## titanium dioxide (TiO2) (space group I41/amd), anatase structure, shear on the (011) plane along [100], all other stress components relaxed
r²SCAN results
remark: this method missed its lab check
ideal shear strength τ_max (first peak of true stress vs. strain): 8.90 GPa
ratio of ideal shear strength to shear modulus: 0.142

## α-quartz SiO2(10-10) with a vicinal silanol density of 7.6 nm⁻², etch step (*O)2Si(OH)2 + H2O(g) → (*O)Si(OH)3 + *OH (H2O breaking the Si-O back bond; once the site has reacted with 1 H2O), A_cell = 1.31 nm²
transition-state theory on r2SCAN+rVV10 results
remark: this method missed its lab check on barriers; a higher saddle may lie on the way
log10 of the elementary-step rate per free surface site in s⁻¹ from the gas at p = 1 Torr and T = 25 °C: -16.4
log10 of the elementary-step rate per free surface site in s⁻¹ from the gas at p = 1 Torr and T = 250 °C: -8.7
log10 of the elementary-step rate per free surface site in s⁻¹ from the gas at p = 1 Torr and T = 600 °C: -4.5
common logarithm of the rate coefficient in s⁻¹ for crossing the barrier from the adsorbed state at 25 °C: -15.9
common logarithm of the rate coefficient in s⁻¹ for crossing the barrier from the adsorbed state at 250 °C: -3.8
common logarithm of the rate coefficient in s⁻¹ for crossing the barrier from the adsorbed state at 600 °C: 2.5

## gas-phase dissociative electron attachment e⁻ + ZrH(vinyl)3 → Zr(vinyl)3⁻ (rearranged) + H
CCSD(T)//ωB97X-D3(BJ) results
remark: not checked against measurements; a ground state's spin is unsure
E_th (thermochemical, 0 K): 2.45 eV

## non-crystalline In-Zn oxide of metal composition In:Zn = 5:1, In atom (neighbours O at 2.09, 2.10, 2.14, 2.18 and 2.24 Å; nearest metal In at 3.17 Å; 2.1 Å from the defect) at an O vacancy (charge +2; the missing O was bonded to 4 In; nearest metals In at 2.1 Å, In at 2.4 Å, In at 2.6 Å, In at 3.1 Å and In at 3.1 Å)
LAK ΔSCF on r2SCAN geometries results
remark: not checked against measurements; a learned potential made the glass; without the cell's charged background, about 0.2 eV higher per unit of positive charge
In 3d chemical shift in binding energy, referenced to the average of all In sites in the defect-free film: 0.50 eV

## C-type yttria, Ca–vacancy defect pair (Ca_Y–Va_O), defect charge +1, at the Y position coordinated by 6 oxygen atoms at 2.28 Å
r²SCAN results
2-atom average of the O net atomic charge (Bader) at 2.3 Å from the defect center: -1.48 e
2-atom average of the O net atomic charge (Bader) at 2.7 Å from the defect center: -1.46 e
2-atom average of the Y net atomic charge (Bader) at 3.0 Å from the defect center: 2.16 e
Q_Y (Bader, single atom at r = 3.3 Å from the defect centre): 2.13 e
2-atom average of the O net atomic charge (Bader) at 3.4 Å from the defect center: -1.48 e
Q_O (Bader, single atom at r = 3.5 Å from the defect centre): -1.45 e

## acid dissociation [Hf(HPO4)(H2PO4)(OH)(H2O)3] ⇌ [Hf(HPO4)2(OH)(H2O)2]⁻ + H2O + H⁺ in aqueous solution, ligand, in any protonation state: phosphate
PBE0-D3(BJ)/SMD//B3LYP-D4 with 12 explicit outer waters results
remark: the same calculation in ωB97M-V/SMD missed its lab check; the method's mean absolute error on like measurements is 2.2 log units
pK_a at 25 °C: 0.0

## Ru(CO)4 on Ru(0001) with 5.9 preadsorbed O atoms per nm², slab cell with a surface area of 1.02 nm²
rev-vdW-DF2 results
remark: this method missed its lab check on clean surfaces; a ligand is bound by another atom than usual; an adsorbed state may be short-lived; it may split as it lands
E_ads − E_ads(clean surface), positive if weaker: 1.13 eV

## single Cd atom on freestanding 1T-ZrS2 monolayer with one S vacancy in the top S layer
HSE06+rVV10 on r2SCAN+rVV10 geometries results
remark: not checked against measurements; assumes that the spin changes freely
crossing barrier from the upper face to the lower face, with the landed adatom as initial state: 3.13 eV
out-of-plane diffusion barrier across the sheet from the bottom side, from the landing site: 2.18 eV